third transition state in the aqueous cleavage of the Si-Si bond of SiF3-Si(GeH3)3 (a cluster model of SiGe) by water, 3 further explicit waters, in pure water, associative path; at this point: 2 H transfers | ωB97M-V/SMD//B3LYP-D4 | central Si atomic charge (IAO): 2.12 e | partial charge on the leaving silicon from intrinsic atomic orbital analysis: -0.40 e